First-principles data

compound & method & remark & result \\
\hline
film of body-centered tetragonal In(001) on wurtz-stannite Cu$_{2}$CdSiSe$_{4}$(010) & r²SCAN+rVV10 & this method failed a lab check: work of separation & work of separation 0.443 J/m² \\
Fm-3m Ca(100) on Fd-3m HfMo2(100) & r²SCAN+rVV10 & - & work of separation 2.33 J/m²; shortest distance across 3.04 Å; contact potential -0.892 eV \\
film of rhombohedral Sb(0001) on β-PbF$_{2}$(111) & r²SCAN+rVV10 & this method failed a lab check: work of separation & work of separation 0.365 J/m² \\
film of hexagonal BN(0001) on rhombohedral Sr$_{2}$NBr(10-14) & r²SCAN+rVV10 & - & work of separation 0.326 J/m²; shortest distance across 3.17 Å; interface dipole -0.377 eV \\
film of cubic CdF$_{2}$(110) on tetragonal CuGaSe$_{2}$(110) & r²SCAN+rVV10 & - & work of separation 1.08 J/m²; shortest distance across 1.86 Å; interface dipole -0.764 eV \\
film of cubic LaB$_{6}$(111) on orthorhombic W$_{2}$C(101) & r²SCAN+rVV10 & - & work of separation 2.68 J/m²; shortest distance across 1.69 Å; contact potential -0.534 eV \\
film of body-centered tetragonal In(110) on tetragonal La$_{2}$O$_{2}$Te(103) & r²SCAN+rVV10 & this method failed a lab check: work of separation & work of separation 0.632 J/m² \\
film of anti-PbCl2-type Cs$_{2}$S(100) on tetragonal HfO$_{2}$(100) & r²SCAN+rVV10 & - & work of separation 0.657 J/m²; shortest distance across 2.68 Å; interface dipole -2.38 eV \\